First-principles data

Sn3GeSi8 (space group No. 1); DFT (r2SCAN) (remark: doubtful: it includes the strain energy of another functional's geometry); energy of mixing from GeSi2 and SnSi2 in the C2/m structure: 8.777 meV/atom